At the r²SCAN+rVV10 level, rutile-type TiO2 with 1 substitutional Pb on the Ti sublattice and 2 interstitial H per 8-formula-unit cell (minimum-energy configuration among those examined, no residual stress, sp. gr. Cm) (remark: not checked against measurements) shows an ECN of Pb of 5.6, a maximum displacement d_max of Pb from its ideal site of 0.41 Å, a maximum displacement d_max of O from its ideal site of 0.47 Å, a ⟨H–X⟩ bond length of 0.970 Å, a shortest H bond length of 0.970 Å and an ECN of H of 1.